We ran DFT-PBEsol on InZn₃Eu (I4mm, No. 107) and found that its calculated density is 7.543 g/cm³, its mean nearest-neighbour distance is 2.682 Å, its lattice constant a is 4.307 Å, its c lattice constant is 10.99 Å and its average nearest-neighbor distance at the 18-coordinate Eu site is 3.491 Å.